## the gas-phase reaction NbCl5(PMe3) → NbCl5 + PMe3
PBE0-D3(BJ) results
Nb-P bond distance to the departing ligand in the reactant complex: 2.696 angstrom
total Wiberg-Mayer bond order to the leaving ligand: 0.48
relaxed bond force constant k_relaxed for the bond that dissociates: 108 N/m
atoms-in-molecules (AIM) charge on the leaving ligand in the reactant: 0.25 e
bond snapping energy (electronic, unrelaxed fragments): 186 kJ/mol